{"formula": "Hf3Zr2N4", "sg": "C2/m", "xc": "DFT (r2SCAN)", "separation of the closest pair of atoms [Å]": 2.215}
{"formula": "Sc2GaAlN4", "sg": "C2/m", "xc": "hybrid DFT (HSE06)", "separation of the closest pair of atoms [Å]": 2.092}
{"formula": "In4AlP2Sb3", "sg": "Cm", "xc": "hybrid DFT (HSE06)", "separation of the closest pair of atoms [Å]": 2.497}
{"formula": "LaY4As5", "sg": "C2/m", "xc": "DFT (r2SCAN)", "separation of the closest pair of atoms [Å]": 2.898}